## monoclinic HfO2, zirconium–nitrogen defect pair (Zr_Hf–N_O), q = +2, S = 1/2, 3-fold coordinated O site with a mean Hf–O distance of 2.08 Å, approximate C1 symmetry
r2SCAN on HSE06 geometries results
total spin population on the Hf atoms: 0.01 electrons
total spin population on the N atoms: 0.76 electrons
total spin population on the O atoms: 0.23 electrons
total spin population on the Zr atoms: -0.01 electrons

## HfZrO4 (space group Pc, monoclinic), silicon–nitrogen defect pair (Si_Hf–N_O), polar orthorhombic, layer-by-layer Hf/Zr ordering on (001), defect charge +2, total spin 1/2, O site (nearest neighbors: 2 Hf + 2 Zr, avg. 2.19 Å), defect point group ≈ C1
PBEsol on HSE06 geometries results
total spin population on the Hf atoms: 0.01 electrons
total spin population on the N atoms: 0.62 electrons
total spin population on the O atoms: 0.37 electrons
total spin population on the Si atoms: 0.00 electrons
total spin population on the Zr atoms: 0.00 electrons